bare amorphous InGaZnO4, surface Zn atom (bonded to 3 O, and to N of the adsorbate; 1.6 Å below the adsorbate-free surface's top heavy atom) beside reacted SiH3(NMe2) (split into C2H8NSi (on O and Zn) and H (on Ga)), coverage 0.86 per nm²; HSE06 ΔSCF on r²SCAN+rVV10 geometries (remark: its lab check passed, but had no case like this; one small patch, and a learned potential made the glass; its calibration, in a metal, may not carry over; other products may be lower); E_B(Zn 2p3/2) (adsorbate-free surface E_vac = 0, calibrated to one experimental line) 1027.41 eV